Within r2SCAN, orthorhombic LaPdPtZn2 (Imm2) is found to have a states at the Fermi level per eV per atom of its element (La 5d) of 0.81, a states at the Fermi level per eV per atom of its element (La 4f) of 0.10, a states at the Fermi level per eV per atom of its element (Pd 4d) of 0.24, a states at the Fermi level per eV per atom of its element (Pt 5d) of 0.20 and a states at the Fermi level per eV per atom of its element (Zn 3d) of 0.012.